First-principles data

Task: estimate the PBEsol+SOC result for orthorhombic Ag2GaZn (Cmmm).
Answer: average DOS within approximately ±0.2 eV of the Fermi level 0.275 states/eV per atom and average vF 10.09 10⁵ m/s

Q: What does revTPSS give for rhombohedral Al4CuIr (R-3m)?
A: The average DOS within approximately ±0.2 eV of the Fermi level is 0.333 states/eV per atom.

Task: estimate the BLYP result for tetragonal CaInLa2N (P4/mmm) (at the lattice parameters of SrLa2InN).
Answer: average DOS within approximately ±0.2 eV of the Fermi level 0.521 states/eV per atom

Task: estimate the DFT (LDA) result for tetragonal AlAuMo (I4mm) (at the lattice parameters of NbAuAl).
Answer: average DOS within approximately ±0.2 eV of the Fermi level 0.988 states/eV per atom and average vF 2.896 10⁵ m/s

Task: estimate the hybrid DFT (HSE06) result for orthorhombic AuNi5Sn2 (Amm2).
Answer: average DOS within approximately ±0.2 eV of the Fermi level 0.401 states/eV per atom

Task: estimate the DFT-PBEsol result for tetragonal Br4CrRb2 (I4/mmm) (at the lattice parameters of Rb2CrCl4).
Answer: average DOS within approximately ±0.2 eV of the Fermi level 0.130 states/eV per atom, spin polarization near the Fermi level 99.95 % and maximum spin magnetic moment on a single atom 3.521 μB

Task: estimate the DFT (LDA) result for rhombohedral Ga4InN4Sb (R3m) (remark: doubtful).
Answer: average DOS within approximately ±0.2 eV of the Fermi level 0.141 states/eV per atom

Task: estimate the hybrid DFT (HSE06) result for tetragonal AlCCo2Fe (P4/mmm) (under biaxial strain of +2% in the (100) plane).
Answer: average DOS within approximately ±0.2 eV of the Fermi level 0.078 states/eV per atom, spin polarization near the Fermi level 54.08 % and maximum spin magnetic moment on a single atom 2.657 μB

Q: What does rSCAN give for cubic MoRe2Ti (Fm-3m)?
A: The average DOS within approximately ±0.2 eV of the Fermi level is 0.331 states/eV per atom and the average vF is 4.326 10⁵ m/s.

Q: What does DFT (r2SCAN) give for PdAl2 (P-62m)?
A: The average DOS within approximately ±0.2 eV of the Fermi level is 0.314 states/eV per atom and the energy relative to the Fm-3m phase is 40.88 meV per atom.

Task: estimate the WC result for PdCu4Sn (F-43m).
Answer: average DOS within approximately ±0.2 eV of the Fermi level 0.484 states/eV per atom

Task: estimate the r²SCAN+SOC result for tetragonal Au2KP2 (I4/mmm).
Answer: average DOS within approximately ±0.2 eV of the Fermi level 0.243 states/eV per atom

Task: estimate the DFT-PBEsol result for cubic Laves phase Cr2Zr.
Answer: average DOS within approximately ±0.2 eV of the Fermi level 0.681 states/eV per atom

Task: estimate the hybrid DFT (HSE06) result for orthorhombic CuPt3Ti4 (Pmmm).
Answer: average DOS within approximately ±0.2 eV of the Fermi level 0.820 states/eV per atom

Task: estimate the r²SCAN+D3(BJ) result for orthorhombic Cu2GeS2Se (Imm2).
Answer: average DOS within approximately ±0.2 eV of the Fermi level 0.038 states/eV per atom

Q: What does optB86b-vdW give for trigonal HfS3TeZr (P3m1) (under biaxial strain of -0.75% in the (0001) plane)?
A: The average DOS within approximately ±0.2 eV of the Fermi level is 0.251 states/eV per atom, the strain energy per atom is 1.030 meV per atom and the average in-plane normal stress (+ tensile, − compressive) is -0.941 GPa.

Q: What does HISS give for tetragonal CdInLa2 (P4/mmm)?
A: The average DOS within approximately ±0.2 eV of the Fermi level is 0.723 states/eV per atom and the average vF is 2.956 10⁵ m/s.

Task: estimate the r²SCAN+SOC result for tetragonal Ga2ZnZr (P4/mmm) (under an applied pressure of 1.5 GPa).
Answer: average DOS within approximately ±0.2 eV of the Fermi level 0.218 states/eV per atom and average vF 9.853 10⁵ m/s

Q: What does DFT (r2SCAN) give for IrRh2 (P-3m1)?
A: The average DOS within approximately ±0.2 eV of the Fermi level is 1.124 states/eV per atom, the average vF is 5.585 10⁵ m/s, the free-carrier plasma energy averaged over all directions is 9.510 eV, the basal-plane Drude plasma energy ħω_p is 9.722 eV, the ħω_p,c is 9.072 eV and the directionally averaged resistivity–mean free path product is 3.863 10⁻¹⁶ Ω m².

Q: What does DFT (r2SCAN) give for tetragonal LuMo5 (P4/mmm) (uniaxial [100] strain of +0.5%)?
A: The average DOS within approximately ±0.2 eV of the Fermi level is 0.729 states/eV per atom, the strain energy per atom is 0.373 meV per atom and the applied uniaxial stress (σ > 0 for tension) is 1.457 GPa.

Q: What does DFT-PBEsol give for Ru5Al (P-6m2)?
A: The average DOS within approximately ±0.2 eV of the Fermi level is 0.727 states/eV per atom, the free-carrier plasma energy averaged over all directions is 5.943 eV, the basal-plane Drude plasma energy ħω_p is 6.871 eV, the ħω_p,c is 3.398 eV, the directionally averaged resistivity–mean free path product is 7.540 10⁻¹⁶ Ω m² and the basal-plane resistivity scaling figure of merit (ρ0λ) is 5.652 10⁻¹⁶ Ω m².

Q: What does rVV10 give for rhombohedral S4SnV (R3m)?
A: The average DOS within approximately ±0.2 eV of the Fermi level is 0.328 states/eV per atom, the spin polarization near the Fermi level is -2.18 % and the maximum spin magnetic moment on a single atom is 1.070 μB.

Task: estimate the r²SCAN+D4+SOC result for orthorhombic AuBr2Cl2K2 (Cmmm) (-1.5% biaxial strain in (001), no Poisson relaxation).
Answer: average DOS within approximately ±0.2 eV of the Fermi level 0.428 states/eV per atom, strain energy per atom 1.837 meV per atom and average in-plane normal stress (+ tensile, − compressive) -0.688 GPa

Q: What does DFT (LDA) give for tetragonal Au2MoNi (P4mm)?
A: The average DOS within approximately ±0.2 eV of the Fermi level is 0.672 states/eV per atom and the average vF is 4.058 10⁵ m/s.

Q: What does HISS+SOC give for hexagonal Cu4LaPt (P-6m2)?
A: The average DOS within approximately ±0.2 eV of the Fermi level is 0.355 states/eV per atom.

Q: What does AM05 give for Y2Cu3Al (Cm)?
A: The average DOS within approximately ±0.2 eV of the Fermi level is 0.671 states/eV per atom.

Q: What does optPBE-vdW give for orthorhombic Ag4Al (Immm) (at the lattice parameters of Mg4Al)?
A: The average DOS within approximately ±0.2 eV of the Fermi level is 0.336 states/eV per atom.

Task: estimate the WC result for tetragonal AgBaGa3 (I4mm).
Answer: average DOS within approximately ±0.2 eV of the Fermi level 0.421 states/eV per atom

Q: What does TPSS give for orthorhombic CNZr4 (Cmmm) (under biaxial strain of -2% in the (010) plane)?
A: The average DOS within approximately ±0.2 eV of the Fermi level is 0.617 states/eV per atom, the strain energy per atom is 16.01 meV per atom and the average in-plane normal stress (+ tensile, − compressive) is -7.870 GPa.

Task: estimate the HISS result for monoclinic MoTa5 (C2/m).
Answer: average DOS within approximately ±0.2 eV of the Fermi level 0.724 states/eV per atom

Q: What does DFT (LDA) give for cubic aluminium monoselenide (Fm-3m)?
A: The average DOS within approximately ±0.2 eV of the Fermi level is 0.439 states/eV per atom, the average vF is 8.853 10⁵ m/s and the energy relative to the R3m phase is 201.3 meV per atom.

Q: What does SCAN give for Pt2CdZn (Pmmm)?
A: The average DOS within approximately ±0.2 eV of the Fermi level is 0.232 states/eV per atom and the average vF is 10.39 10⁵ m/s.